DFT results

According to PBEsol, Pt3Zn3Sb2 (Pmm2) (at a pressure of 2 GPa) has a longest Zn–neighbour distance in the first coordination sphere of 3.105 Å and a dilatation ΔV/V of -1.684 %.
According to r2SCAN, ordered Zn0.5Hg0.5S0.5Se0.5 (Pmm2) (biaxially strained by -1.5% in the (001) plane) has a longest Zn–neighbour distance in the first coordination sphere of 2.448 Å and a relative change in the (001) interplanar spacing of 1.971 %.